Crystal	Space group	Functional	Largest atomic spin magnetic moment [Bohr magnetons]
Cs2LiCrI6	P-3m1	DFT-r2SCAN	3.196